We ran r²SCAN on MgZr3Ru2 (P4/mmm, #123) and found that its volume is 18.6 A^3/atom.